Computed values

tetragonal CaPt2P4 (I4/mmm, #139); PBEsol; formation enthalpy -0.59 eV atom⁻¹
ZrVB4 (P6/mmm); PBEsol; resistivity ρ at 300 K 8.3 μΩ·cm
rhombohedral LuScB2O6 (R-3, #148); HSE06+BSE (remark: doubtful); E_B of the lowest-lying direct exciton 0.981 eV; photon energy of the first optically allowed exciton resonance 5.606 eV; n at 589 nm including e–h interaction 1.916
orthorhombic Sc2B3C (Imm2, #44); r2SCAN; density of states within about 0.2 eV of the Fermi energy 0.212 states/eV per atom